DFT results

compound	space group	system	theory	remark	density of states within about 0.4 eV of the Fermi level [states/eV per atom]
ruthenium(III) bromide (RuBr3)	P6_3/mcm	iodine dopant on a bromine site, 1/18 substitution	r2SCAN+rVV10	doubtful	0.571
S2 Se2 Ta1 W1	P-6m2	-	PBE+D3(BJ)	doubtful	0.363
AuCu3-type LuGa3	-	neutral antisite gallium on the lutetium sublattice, calculated in a cell of 32 atoms	PBE	-	0.350
Co1 Ni1 Si4	R-3m	-	LAK	-	0.160